r²SCAN+rVV10 run on Na2GeSe3 (P21/c, no. 14) finished: electrons' least distance to the next band, among the states near their edge = 0.25 eV, electron mass in the lightest direction = 0.35 mₑ, electron mass in the heaviest direction = 0.60 mₑ, distance from the electrons' edge to the other spin's = 0.00 eV, electrons' distance to the next band at their edge = 0.40 eV, holes' least distance to the next band, among the states near their edge = 0.09 eV
r²SCAN+rVV10 run on As2S3 (Pmn21) finished: electrons' least distance to the next band, among the states near their edge = 0.24 eV, electron mass in the lightest direction = 0.68 mₑ, electron mass in the heaviest direction = 1.31 mₑ, distance from the electrons' edge to the other spin's = 0.00 eV, electrons' distance to the next band at their edge = 0.44 eV, holes' least distance to the next band, among the states near their edge = 0.00 eV
r²SCAN+rVV10 run on Ga2S3 (Imm2, no. 44) finished: electrons' least distance to the next band, among the states near their edge = 0.05 eV, electron mass in the lightest direction = 0.21 mₑ, electron mass in the heaviest direction = 8.63 mₑ, distance from the electrons' edge to the other spin's = 0.00 eV, electrons' distance to the next band at their edge = 0.11 eV, holes' least distance to the next band, among the states near their edge = 0.00 eV
r²SCAN+rVV10 run on CaMgS2 (Fd-3m, no. 227) finished: electrons' least distance to the next band, among the states near their edge = 0.16 eV, electron mass in the lightest direction = 0.50 mₑ, electron mass in the heaviest direction = 0.50 mₑ, distance from the electrons' edge to the other spin's = 0.00 eV, electrons' distance to the next band at their edge = 0.17 eV, holes' least distance to the next band, among the states near their edge = 0.00 eV
r²SCAN+rVV10 run on AsS3 (P4132, no. 213) finished: electrons' least distance to the next band, among the states near their edge = 0.00 eV, electron mass in the lightest direction = 2.12 mₑ, electron mass in the heaviest direction = 2.12 mₑ, distance from the electrons' edge to the other spin's = 0.00 eV, electrons' distance to the next band at their edge = 0.05 eV, holes' least distance to the next band, among the states near their edge = 0.05 eV
r²SCAN+rVV10 run on rock-salt MgO (remark: or more) finished: electrons' least distance to the next band, among the states near their edge = 5.00 eV, electrons' distance to the next band at their edge = 5.00 eV
r²SCAN+rVV10 run on GeSe2 (Fdd2, no. 43) finished: electrons' least distance to the next band, among the states near their edge = 0.16 eV, electron mass in the lightest direction = 1.16 mₑ, electron mass in the heaviest direction = 2.35 mₑ, distance from the electrons' edge to the other spin's = 0.00 eV, electrons' distance to the next band at their edge = 0.40 eV, holes' least distance to the next band, among the states near their edge = 0.00 eV
r2SCAN meta-GGA run on 2H-SiC (remark: or more) finished: electrons' least distance to the next band, among the states near their edge = 5.00 eV, electrons' distance to the next band at their edge = 5.00 eV
r²SCAN+rVV10 run on NaGaSe2 (I-42d, no. 122) finished: electrons' least distance to the next band, among the states near their edge = 1.32 eV, electron mass in the lightest direction = 0.24 mₑ, electron mass in the heaviest direction = 0.25 mₑ, distance from the electrons' edge to the other spin's = 0.00 eV, electrons' distance to the next band at their edge = 1.40 eV, holes' least distance to the next band, among the states near their edge = 0.52 eV
r²SCAN+rVV10 run on RbGaSe2 (C2/c, no. 15) finished: electrons' least distance to the next band, among the states near their edge = 0.48 eV, electron mass in the lightest direction = 0.47 mₑ, electron mass in the heaviest direction = 4.70 mₑ, distance from the electrons' edge to the other spin's = 0.00 eV, electrons' distance to the next band at their edge = 0.93 eV, holes' least distance to the next band, among the states near their edge = 0.07 eV
r²SCAN+rVV10 run on Ba2SiTe2S2 (P21/m, no. 11) finished: electrons' least distance to the next band, among the states near their edge = 0.33 eV, electron mass in the lightest direction = 0.28 mₑ, electron mass in the heaviest direction = 1.92 mₑ, distance from the electrons' edge to the other spin's = 0.00 eV, electrons' distance to the next band at their edge = 0.51 eV, holes' least distance to the next band, among the states near their edge = 0.39 eV
r²SCAN+rVV10 run on ZnBe4Se5 (P21) finished: electrons' least distance to the next band, among the states near their edge = 0.16 eV, electron mass in the lightest direction = 0.40 mₑ, electron mass in the heaviest direction = 1.12 mₑ, distance from the electrons' edge to the other spin's = 0.00 eV, electrons' distance to the next band at their edge = 0.24 eV, holes' least distance to the next band, among the states near their edge = 0.00 eV